DFT results

r²SCAN gives Zr3Cd (Pm-3m) a compression modulus of 96 GPa. r²SCAN gives RbFeBr3 (I4/mmm) a cell volume per atom of 40.3 Å³/atom. r2SCAN+rVV10 gives cubic rubidium hexabromostannate a ρ of 4.29 g/cm3, an energy above the convex hull of competing phases of -103 meV/atom and an E_coh per atom of 2.94 eV atom⁻¹. GGA-PBE gives TaOsIrZn (F-43m) a total magnetic moment per atom of 0.00 μB per atom. r2SCAN+rVV10 gives CsCuTe4 (P212121) (remark: the crystal is unstable) a negative of the reaction energy for O2 uptake of 3.71 eV per molecule. HSE gives Th2N2Te (I4/mmm) a calculated smallest direct gap of 2.34 eV. r²SCAN predicts that Sr2NiTaO6 (C2/m) has a ρ of 6.59 g/cm3, an energy above the convex hull of competing phases of 44 meV/atom and an E_coh per atom of 6.05 eV atom⁻¹. r²SCAN predicts that Ba2Mg14Zn3 (R-3m) has a formation enthalpy of -0.11 eV atom⁻¹. r²SCAN predicts that KPtO2 (Cmcm) has a cell volume per atom of 19.3 Å³/atom. r²SCAN predicts that ThCr2Si2-type SrCo2Si2 (non-spin-polarized) has a ρ of 5.26 g/cm3, an E_coh per atom of 4.57 eV atom⁻¹ and a density of states at the Fermi level of 0.32 per eV per atom. HSE gives Ca2CoFeO6 (P21/c) an electronic band gap at the HSE06 level of 0.58 eV. r²SCAN gives Ba5Zn2ON4 (I4/mmm) a ρ of 5.53 g/cm3, an energy above the convex hull of competing phases of 6 meV/atom and an E_coh per atom of 3.89 eV atom⁻¹. HSE gives Ra2PbSn2S5 (P-1) a calculated energy gap of 1.90 eV. r2SCAN+U gives La2NiVO6 (P21/c) a total magnetic moment per atom of 0.00 μB per atom. GGA-PBE gives CsNbN2 (Fd-3m) a formation enthalpy of -0.80 eV atom⁻¹. r2SCAN+rVV10 predicts that BiCdO2Cl (P21/m) has a ρ of 6.96 g/cm3, an energy above the convex hull of competing phases of -6 meV/atom and an E_coh per atom of 3.58 eV atom⁻¹.